1. AlBAs2 (P-4m2), -1% equibiaxial strain in (001): TM cell volume per atom 17.6 A^3/atom
2. ordered Mg0.2Zn0.8O (I-4m2): MS-PBEl cell volume per atom 12.2 A^3/atom
3. ordered Cd0.8Hg0.2Se0.2Te0.8 (I-4), ε_[110] = +1.2%, uniaxial: Stillinger-Weber (force field) cell volume per atom 32.7 A^3/atom
4. LuAgSSe (R-3m): HSE cell volume per atom 22.7 A^3/atom